Calculated properties

amorphous In-Zn oxide (In:Zn = 5:1), In atom (bonded to 5 O; 3.22 Å from the defect) at interstitial H (charge -1; as H on metal; nearest metals In at 1.9 Å, In at 2.0 Å, In at 2.8 Å, Zn at 3.0 Å and In at 3.2 Å); LAK on r²SCAN geometries (remark: such values missed their lab check, which had only other elements; a learned potential made the glass; usually not the lowest form at this charge; includes a lasting rearrangement of the glass); quadrupole coupling C_Q of ¹¹⁵In: -268 MHz
amorphous In-Zn oxide (In:Zn = 2:1), In atom (bonded to 6 O; 3.79 Å from the defect) at an O vacancy holding one H (charge +1; as H on metal; the missing O was bonded to 4 In; nearest metals In at 1.9 Å, In at 2.1 Å, In at 2.4 Å, In at 2.6 Å and In at 3.3 Å); HSE06 on r²SCAN geometries (remark: such values missed their lab check, which had only other elements; a learned potential made the glass); quadrupole coupling C_Q of ¹¹⁵In: 215 MHz
amorphous In-Ga-Zn oxide (In:Ga:Zn = 3:1:1), In atom (bonded to 5 O; 2.55 Å from the defect) at interstitial H (charge -1; as H on metal; nearest metals Zn at 1.6 Å, In at 2.3 Å, In at 2.6 Å, Zn at 3.7 Å and Ga at 3.7 Å); DFT (r2SCAN) (remark: such values missed their lab check, which had only other elements; a learned potential made the glass; usually not the lowest form at this charge; includes a lasting rearrangement of the glass); quadrupole coupling C_Q of ¹¹⁵In: -273 MHz; field-gradient asymmetry η: 0.21
amorphous InGaZnO_x (In/Ga/Zn molar ratio 2/1/3), In atom (with a share of the trapped electrons; neighbours O at 2.10, 2.16, 2.18 and 2.20 Å; nearest metal Zn at 3.10 Å; 1.94 Å from the defect) at an O vacancy (charge 0; the missing O was bonded to 3 In and 1 Zn; nearest metals Zn at 1.9 Å, In at 1.9 Å, In at 2.1 Å, In at 2.3 Å and Ga at 3.3 Å); DFT (r2SCAN) (remark: such values missed their lab check, which had only other elements; a learned potential made the glass); quadrupole coupling C_Q of ¹¹⁵In: -137 MHz; field-gradient asymmetry η: 0.78
amorphous indium gallium oxide with an atomic In:Ga ratio of 1:2, In atom (bonded to 7 O; 3.54 Å from the defect) at an O vacancy holding one H (charge -1; as H on metal; the missing O was bonded to 2 Ga; nearest metals Ga at 1.4 Å, Ga at 1.7 Å, Ga at 2.6 Å, In at 2.9 Å and In at 3.5 Å); DFT (r2SCAN) (remark: such values missed their lab check, which had only other elements; a learned potential made the glass; metals trap two of the electrons, and in HSE06 such forms are almost never as stable as charge +1); quadrupole coupling C_Q of ¹¹⁵In: -74 MHz; field-gradient asymmetry η: 0.42
amorphous indium zinc oxide with an atomic In:Zn ratio of 1:3, In atom (bonded to 5 O; to 6 O without the defect; 3.61 Å from the defect) at an O vacancy with one H 3.5 Å away (charge -1; as H on metal; the missing O was bonded to 1 In and 3 Zn; the metals nearest to the vacant site are Zn at 1.5 Å, Zn at 2.0 Å, Zn at 2.1 Å, In at 2.1 Å and In at 3.5 Å); LAK on r²SCAN geometries (remark: such values missed their lab check, which had only other elements; a learned potential made the glass; it may ionize in a larger cell; metals trap two of the electrons, and in HSE06 such forms are almost never as stable as charge +1); quadrupole coupling C_Q of ¹¹⁵In: 284 MHz
amorphous InGaZnO_x (In/Ga/Zn molar ratio 10/1/1), In atom (bonded to 5 O; 3.73 Å from the defect) at an O vacancy with one H 3.1 Å away (charge -1; as H on metal; the missing O was bonded to 4 In; the metals nearest to the vacant site are In at 1.7 Å, In at 1.9 Å, In at 2.2 Å, In at 3.1 Å and In at 3.7 Å); HSE06 on r²SCAN geometries (remark: such values missed their lab check, which had only other elements; a learned potential made the glass; it may ionize in a larger cell; metals trap two of the electrons, and in HSE06 such forms are almost never as stable as charge +1); quadrupole coupling C_Q of ¹¹⁵In: -102 MHz
amorphous InGaZnO_x (In/Ga/Zn molar ratio 3/1/2), In atom (with a share of the trapped electrons; neighbours O at 2.12, 2.14, 2.30 and 2.37 Å; nearest metal In at 2.87 Å; 1.69 Å from the defect) at an O vacancy with one H 4.0 Å away (charge -1; as H on metal; the missing O was bonded to 2 In and 2 Zn; the metals nearest to the vacant site are In at 1.3 Å, In at 1.7 Å, In at 2.8 Å, Zn at 3.8 Å and Ga at 3.8 Å); DFT (r2SCAN) (remark: such values missed their lab check, which had only other elements; a learned potential made the glass; metals trap two of the electrons, and in HSE06 such forms are almost never as stable as charge +1); quadrupole coupling C_Q of ¹¹⁵In: 373 MHz; field-gradient asymmetry η: 0.47
amorphous In-Zn oxide (In:Zn = 1:5), In atom (bonded to 6 O; 3.60 Å from the defect) at an O vacancy holding one H (charge +1; as H on metal; the missing O was bonded to 4 Zn; nearest metals Zn at 1.9 Å, Zn at 2.0 Å, Zn at 2.0 Å, Zn at 2.6 Å and In at 3.0 Å); DFT (r2SCAN) (remark: such values missed their lab check, which had only other elements; a learned potential made the glass); quadrupole coupling C_Q of ¹¹⁵In: -101 MHz; field-gradient asymmetry η: 0.87
amorphous In-Zn oxide (In:Zn = 1:1), In atom (bonded to 6 O at 2.17 to 2.45 Å), defect-free, quenched sample 5; DFT (r2SCAN) (remark: such values missed their lab check, which had only other elements; a learned potential made the glass); quadrupole coupling C_Q of ¹¹⁵In: -119 MHz; field-gradient asymmetry η: 0.88
amorphous InGaZnO_x (In/Ga/Zn molar ratio 1/4/1), In atom (bonded to 5 O; to 6 O without the defect; 2.70 Å from the defect) at an O vacancy (charge 0; the missing O was bonded to 3 In and 1 Ga; nearest metals Ga at 1.6 Å, In at 1.8 Å, In at 2.6 Å, In at 2.7 Å and Ga at 3.2 Å); HSE06 on r²SCAN geometries (remark: such values missed their lab check, which had only other elements; a learned potential made the glass; the sign means little, as η is near 1); quadrupole coupling C_Q of ¹¹⁵In: -139 MHz
amorphous In-Ga oxide (In:Ga = 3:1), In atom (bonded to 6 O at 2.11 to 2.30 Å), defect-free, quenched sample 8; HSE06 on r²SCAN geometries (remark: such values missed their lab check, which had only other elements; a learned potential made the glass); quadrupole coupling C_Q of ¹¹⁵In: -137 MHz
low-density non-crystalline InGaZnO$_{4}$ (mass density 4.75 g/cm³), In atom (bonded to 5 O; to 6 O without the defect; 1.98 Å from the defect) at an O vacancy (charge +2; the missing O was bonded to 3 In and 1 Ga; nearest metals In at 2.0 Å, In at 2.2 Å, Ga at 2.4 Å, In at 2.8 Å and Zn at 3.6 Å); DFT (r2SCAN) (remark: such values missed their lab check, which had only other elements; a learned potential made the glass; includes a lasting rearrangement of the glass); quadrupole coupling C_Q of ¹¹⁵In: 372 MHz; field-gradient asymmetry η: 0.27
amorphous InGaZnO_x (In/Ga/Zn molar ratio 1/2/1), In atom (bonded to 6 O at 2.13 to 2.34 Å), undefected host, quenched structure no. 6; DFT (r2SCAN) (remark: such values missed their lab check, which had only other elements; a learned potential made the glass); quadrupole coupling C_Q of ¹¹⁵In: 162 MHz; field-gradient asymmetry η: 0.09
amorphous InGaZnO_x (In/Ga/Zn molar ratio 2/1/2), In atom (bonded to 5 O at 2.07 to 2.26 Å), undefected host, quenched structure no. 7; DFT (r2SCAN) (remark: such values missed their lab check, which had only other elements; a learned potential made the glass); quadrupole coupling C_Q of ¹¹⁵In: 383 MHz; field-gradient asymmetry η: 0.38
amorphous In-Ga-Zn oxide (In:Ga:Zn = 2:1:1), In atom (bonded to 5 O; 2.94 Å from the defect) at interstitial H (charge -1; as a hydroxyl; nearest metals Zn at 2.4 Å, Zn at 2.4 Å, Ga at 2.8 Å, In at 2.9 Å and Ga at 3.0 Å); HSE06 on r²SCAN geometries (remark: such values missed their lab check, which had only other elements; a learned potential made the glass; it may ionize in a larger cell; metals trap two of the electrons, and in HSE06 such forms are almost never as stable as charge +1); quadrupole coupling C_Q of ¹¹⁵In: -371 MHz
amorphous-phase In$_{2}$O$_{3}$, In atom (bonded to 5 O; 3.09 Å from the defect) at interstitial H (charge -1; as H on metal; nearest metals In at 1.7 Å, In at 3.1 Å, In at 3.1 Å, In at 3.2 Å and In at 3.5 Å); LAK on r²SCAN geometries (remark: such values missed their lab check, which had only other elements; a learned potential made the glass; usually not the lowest form at this charge; includes a lasting rearrangement of the glass); quadrupole coupling C_Q of ¹¹⁵In: -126 MHz
amorphous In-Ga oxide (In:Ga = 2:1), In atom (bonded to 5 O; 3.46 Å from the defect) at interstitial H (charge +1; as a hydroxyl; nearest metals Ga at 2.4 Å, In at 2.6 Å, Ga at 2.9 Å, In at 2.9 Å and In at 3.1 Å); DFT (r2SCAN) (remark: such values missed their lab check, which had only other elements; a learned potential made the glass); quadrupole coupling C_Q of ¹¹⁵In: 230 MHz; field-gradient asymmetry η: 0.87
amorphous InGaZnO_x (In/Ga/Zn molar ratio 3/2/1), In atom (bonded to 5 O and 1 H; to 6 O without the defect; 1.86 Å from the defect) at interstitial H (charge -1; as H on metal; nearest metals Zn at 1.6 Å, In at 1.9 Å, In at 2.8 Å, Ga at 3.1 Å and In at 3.4 Å); LAK on r²SCAN geometries (remark: such values missed their lab check, which had only other elements; a learned potential made the glass; usually not the lowest form at this charge; includes a lasting rearrangement of the glass); quadrupole coupling C_Q of ¹¹⁵In: 239 MHz
amorphous indium gallium oxide with an atomic In:Ga ratio of 1:5, In atom (bonded to 6 O; 3.67 Å from the defect) at interstitial H (charge +1; as a hydroxyl; nearest metals Ga at 2.4 Å, In at 2.6 Å, Ga at 2.7 Å, Ga at 2.9 Å and Ga at 3.0 Å); HSE06 on r²SCAN geometries (remark: such values missed their lab check, which had only other elements; a learned potential made the glass); quadrupole coupling C_Q of ¹¹⁵In: 259 MHz
amorphous In-Ga-Zn oxide (In:Ga:Zn = 5:1:3), In atom (bonded to 5 O at 2.14 to 2.16 Å), defect-free, quenched sample 5; HSE06 on r²SCAN geometries (remark: such values missed their lab check, which had only other elements; a learned potential made the glass); quadrupole coupling C_Q of ¹¹⁵In: 270 MHz
amorphous indium zinc oxide with an atomic In:Zn ratio of 1:2, In atom (bonded to 4 O and 1 H; to 4 O without the defect; 1.86 Å from the defect) at an O vacancy holding two H (charge +2; as one H on metal and a hydroxyl; the missing O was bonded to 1 In and 3 Zn; nearest metals Zn at 1.7 Å, In at 1.9 Å, Zn at 2.2 Å, Zn at 2.7 Å and In at 3.3 Å); LAK on r²SCAN geometries (remark: such values missed their lab check, which had only other elements; a learned potential made the glass); quadrupole coupling C_Q of ¹¹⁵In: -170 MHz
amorphous InGaZnO_x (In/Ga/Zn molar ratio 4/1/1), In atom (bonded to 6 O; 3.70 Å from the defect) at an O vacancy with one H 4.2 Å away (charge -1; as H on metal; the missing O was bonded to 1 In and 2 Ga; the metals nearest to the vacant site are Zn at 1.7 Å, In at 1.8 Å, In at 2.3 Å, In at 2.4 Å and Ga at 3.5 Å); HSE06 on r²SCAN geometries (remark: such values missed their lab check, which had only other elements; a learned potential made the glass; metals trap two of the electrons, and in HSE06 such forms are almost never as stable as charge +1); quadrupole coupling C_Q of ¹¹⁵In: -171 MHz
amorphous InGaZnO_x (In/Ga/Zn molar ratio 2/3/1), In atom (bonded to 6 O at 2.10 to 2.47 Å), undefected host, quenched structure no. 8; DFT (r2SCAN) (remark: such values missed their lab check, which had only other elements; a learned potential made the glass); quadrupole coupling C_Q of ¹¹⁵In: 226 MHz; field-gradient asymmetry η: 0.75